First-principles data

r2SCAN meta-GGA run on tetragonal Sc7RuN8 (P4/mmm, no. 123), far configuration finished: electronic density of states near the Fermi level (within about 0.4 eV) = 0.172 states/eV per atom, spin polarisation in the vicinity of the Fermi level = -59.27 %, cell spin magnetic moment = 1.984 μB, maximum local spin moment = 0.692 μB, defect–defect interaction energy (negative if attractive) = 0.314 eV
SOGGA run on orthorhombic Ge2Si3C3 (Amm2, no. 38), neutral native germanium interstitial (Ge_i), simulation box of 32 atoms finished: electronic density of states near the Fermi level (within about 0.4 eV) = 0.174 states/eV per atom
DFT (PBEsol) run on trigonal Ba3Sc2ZrO9 (P-3m1, no. 164), neutral oxygen vacancy defect (VO) (next to 2 Sc), simulation box of 30 atoms finished: electronic density of states near the Fermi level (within about 0.4 eV) = 0.610 states/eV per atom
OFR2 run on tetragonal V5W2Cr (I4/mmm, no. 139), substitutional molybdenum impurity at the chromium site (Mo_Cr), substituted fraction x = 1/4 finished: electronic density of states near the Fermi level (within about 0.4 eV) = 1.155 states/eV per atom
SOGGA run on Ta5BGe3 (P63/mcm) finished: electronic density of states near the Fermi level (within about 0.4 eV) = 0.426 states/eV per atom
HSE06 hybrid DFT run on cubic Cu2In (Fd-3m, no. 227), substitutional cadmium impurity at the indium site (CdIn), substituted fraction x = 1/8 (remark: doubtful) finished: electronic density of states near the Fermi level (within about 0.4 eV) = 0.299 states/eV per atom
vdW-DF2 run on orthorhombic HfMoGe (Pnma, no. 62) finished: electronic density of states near the Fermi level (within about 0.4 eV) = 0.467 states/eV per atom
LDA+SOC run on tetragonal Zr2PdGa (P4/mmm, no. 123) finished: electronic density of states near the Fermi level (within about 0.4 eV) = 0.781 states/eV per atom
r2SCAN+SOC run on cubic FeSi (iron monosilicide) (Pm-3m, no. 221), substitutional iridium impurity at the silicon site (IrSi), substituted fraction x = 1/16 finished: electronic density of states near the Fermi level (within about 0.4 eV) = 0.523 states/eV per atom
DFT (PBEsol) run on trigonal Ni2ZnAl2 (P-3m1, no. 164), neutral nickel vacancy defect (VNi), simulation box of 30 atoms finished: electronic density of states near the Fermi level (within about 0.4 eV) = 0.423 states/eV per atom
optB88-vdW run on tetragonal SrMg2SnSi (I4mm, no. 107), substitutional gallium impurity at the tin site (GaSn), substituted fraction x = 1/5 finished: electronic density of states near the Fermi level (within about 0.4 eV) = 0.287 states/eV per atom
vdW-DF3-opt2 run on orthorhombic Cu3In (Immm, no. 71) finished: electronic density of states near the Fermi level (within about 0.4 eV) = 0.267 states/eV per atom